formula; system; method; remark; ΔE‡ from the separately adsorbed reactants [eV]
cyclo[CH(O)CHCHCHCHCH]* + O* → cyclo[CCHCH(O)CHCHCH]* + OH* on Ru(10-15); -; rev-vdW-DF2; this method missed its lab check; 1.21
hydrogenation of the surface acac ligand to Hacac* by NH3*, leaving NH2*, on Mo(321); Hacac: acetylacetone (enol), acac: acetylacetonate; RPBE//rev-vdW-DF2; -; 1.07
reaction of adsorbed IrF6 with adsorbed AlH3 to form adsorbed IrF5 and AlH3F on Ir(111); -; rev-vdW-DF2; "this method missed its lab check; a bond is so stretched that an adsorbate may be little more than its pieces; the barrier may be far too high, as the path may not begin at the reactant's lowest pose"; 0.41
reaction of adsorbed RhF5 with adsorbed AlH3F to form adsorbed RhHF5 and AlH2F on Rh(111); -; RPBE//rev-vdW-DF2; "a much lower path may exist; only an estimate, as no saddle converged; further bonds break past the saddle"; 2.17